Calculated properties

| Crystal | Symmetry | System | Functional | Result |
|---|---|---|---|---|
| Nb4SiBi2 | I4/mcm, #140 | - | HSE06 hybrid DFT | DOS within ~0.4 eV of E_F 0.466 states/eV per atom |
| MgRh2Al | Fm-3m | neutral C interstitial, 32-atom cell | MS-PBEl | DOS within ~0.4 eV of E_F 0.269 states/eV per atom |
| Cu2AsO4 | I4_1/amd, #141 | Si_{As}, 1/4 substitution | r2SCAN meta-GGA | DOS within ~0.4 eV of E_F 0.276 states/eV per atom; spin polarisation of the electronic states near the Fermi level -99.75 %; net spin magnetic moment per cell 5 Bohr magnetons; largest on-site spin moment 0.478 Bohr magnetons |
| Cr6TiP4 | P-6m2, #187 | neutral Vac_{P} (9-fold site), 33 atoms/cell | DFT (PBEsol) | DOS within ~0.4 eV of E_F 0.990 states/eV per atom; spin polarisation of the electronic states near the Fermi level 0.14 %; net spin magnetic moment per cell 1.182 Bohr magnetons; largest on-site spin moment 0.389 Bohr magnetons |